First-principles data

Within r²SCAN, monoclinic Ca₂Ir₂Sm (C2/m) is found to have a formation energy of -0.49 eV per atom.

The (001) surface of SrSm2S2F4 (P4/nmm) (another cut) was studied in r²SCAN, where its surface energy per unit area equals 0.46 J/m^2.

vacancy on a fourfold site neighboring Mg in HfO₂ for Δμ(O) = −3 eV was studied in VASP (PBEsol, Makov-Payne), where its thermal trap depth of the first electron equals 1.08 eV, its lattice relaxation energy for the first electron equals 1.09 eV and its correlation energy (U) equals 0.394 eV.

Within GGA-PBE, the HKMG stack (ZrN gate, 2.3 nm HfO₂, 0.7 nm SiO₂ interlayer) with 2 Al at the cap plane, 3 atom(s) missing from the O plane, 4 missing from the contact plane and 1 O present in the second plane is found to have a work of separation W_sep of 6.45 J/m^2.

Within our DFT code (r2SCAN), 4H-SiC:Al ([Al] = 10^18 cm⁻³, growth temperature 1700 °C, anion share 1) (remark: an upper limit) is found to have a decimal logarithm of the compensation charge density in cm⁻³ of 12.

Be2ThSe4 (C222) was studied in rev-vdW-DF2, where its formation energy equals -1.05 eV per atom.

Ba4CuGaSi2 (Cm) was studied in r²SCAN, where its formation energy equals -0.38 eV per atom.

hexagonal Li₂Pt(101̄0) (P6/mmm) was studied in GGA-PBE, where its work function φ equals 2.76 eV.